Computed values

When Ga(OH)₂F [P2₁2₁2₁, orthorhombic] is calculated with r²SCAN, averaged at 300 K, over all directions, the mean hole mass is 5.19 mₑ.

We ran r²SCAN+rVV10, without spin-orbit coupling, averaged at 300 K, over all directions on BaPbS2 [R-3m] and found that its mean hole mass is 0.70 mₑ.

We ran r²SCAN, without spin-orbit coupling, averaged at 300 K, over all directions on ZrGeO4 [I41/a] and found that its mean hole mass is 3.29 mₑ.

When Li₂C₂ [Immm, orthorhombic] is calculated with r²SCAN, averaged at 300 K, over all directions, the mean hole mass is 2.16 mₑ.

We ran r²SCAN, averaged at 300 K, over all directions on LiMg₂AlS₄ [Pmn2₁, orthorhombic] and found that its mean hole mass is 2.09 mₑ.

When K₂AgNbS₄ [Fddd, orthorhombic] is calculated with r²SCAN+rVV10, without spin-orbit coupling, averaged at 300 K, over all directions, the mean hole mass is 1.36 mₑ.

We ran r²SCAN, averaged at 300 K, over all directions on Ga₂SiO₅ [Pnnm, orthorhombic] and found that its mean hole mass is 5.75 mₑ.

We ran r²SCAN+rVV10, without spin-orbit coupling, averaged at 300 K, over all directions on CsGaSe₂-mC16 and found that its mean hole mass is 1.89 mₑ.

We ran r²SCAN, averaged at 300 K, over all directions on BiAlO3 [Pmc21] and found that its mean hole mass is 0.80 mₑ.

When Ag₁₆Cd₇PdSi₈Se₂₄S₈ [Cm, monoclinic] is calculated with r²SCAN, without spin-orbit coupling, averaged at 300 K, over all directions, the mean hole mass is 1.05 mₑ.

We ran r²SCAN+rVV10, without spin-orbit coupling, averaged at 300 K, over all directions on KNa₃Sr₂Te₂I₄ [C2/m, monoclinic] and found that its mean hole mass is 1.14 mₑ.

We ran r²SCAN+rVV10, averaged at 300 K on GaAlAs₂O₈ [P3̄1m, trigonal] and found that its mean hole mass is 3.97 mₑ.

We ran r²SCAN+rVV10, without spin-orbit coupling, averaged at 300 K, over all directions on Ba₆WH₆O₆ [R3̄, rhombohedral] and found that its mean hole mass is 0.89 mₑ.

When CaSnF₆ [P3̄1c, trigonal] is calculated with r²SCAN, averaged at 300 K, over all directions, the mean hole mass is 33.46 mₑ.

We ran r²SCAN+rVV10, without spin-orbit coupling, averaged at 300 K, over all directions on KBiTiO4 [P21/c] and found that its mean hole mass is 3.12 mₑ.

We ran r²SCAN+rVV10, averaged at 300 K on GeSi₂O₆ [C2, monoclinic] and found that its mean hole mass is 6.09 mₑ.

When PrLuO₃ perovskite is calculated with r²SCAN+rVV10, without spin-orbit coupling, averaged at 300 K, over all directions, the mean hole mass is 2.06 mₑ.

We ran r²SCAN+rVV10, without spin-orbit coupling, averaged at 300 K, over all directions on Cs₂Rb₃Na₂Ag₈V₅O₂₀ [I222, orthorhombic] and found that its mean hole mass is 2.13 mₑ.

When RbAcS₂ [R3̄m, rhombohedral] is calculated with r²SCAN+rVV10, without spin-orbit coupling, averaged at 300 K, over all directions, the mean hole mass is 2.49 mₑ.

We ran r²SCAN+rVV10, without spin-orbit coupling, averaged at 300 K, over all directions on Ga2S3 [I-4] and found that its mean hole mass is 9.61 mₑ.

When Ca₂ZnO₃ [Cmc2₁, orthorhombic] is calculated with r²SCAN, averaged at 300 K, over all directions, the mean hole mass is 2.37 mₑ.

We ran r²SCAN+rVV10, averaged at 300 K on Li₃BiMg₂O₆ [Fddd, orthorhombic] and found that its mean hole mass is 2.80 mₑ.

We ran r²SCAN+rVV10, averaged at 300 K on LiGe₂(AsO₄)₃ [R3̄c, rhombohedral] and found that its mean hole mass is 2.06 mₑ.

When Sn3(SO4)2(SeO4)4 [P-1] is calculated with r²SCAN+rVV10, averaged at 300 K, the mean hole mass is 11.24 mₑ.

We ran r²SCAN+rVV10, averaged at 300 K on TlSc₃(BO₃)₄ [R32, rhombohedral] and found that its mean hole mass is 5.50 mₑ.

When Mg₇Cd₈SnSi₁₆P₃₂ [P2, monoclinic] is calculated with r²SCAN, without spin-orbit coupling, averaged at 300 K, over all directions, the mean hole mass is 1.09 mₑ.

When Ba2SrAs2S6 [Cc] is calculated with r²SCAN, without spin-orbit coupling, averaged at 300 K, over all directions, the mean hole mass is 4.31 mₑ.

We ran r²SCAN+rVV10, averaged at 300 K on Li2HgCl4 [Cmmm] and found that its mean hole mass is 1.52 mₑ.

When NaAgSc₂O₄ [P2/m, monoclinic] is calculated with r²SCAN+rVV10, without spin-orbit coupling, averaged at 300 K, over all directions, the mean hole mass is 1.02 mₑ.

We ran r²SCAN+rVV10, without spin-orbit coupling, averaged at 300 K, over all directions on As₂S₅ [Fdd2, orthorhombic] and found that its mean hole mass is 1.40 mₑ.

We ran r²SCAN, averaged at 300 K, over all directions on AlSbSiO₆ [P4₂nm, tetragonal] and found that its mean hole mass is 1.38 mₑ.

We ran r²SCAN+rVV10, without spin-orbit coupling, averaged at 300 K, over all directions on wurtzite AlAs [P63mc] and found that its mean hole mass is 0.81 mₑ.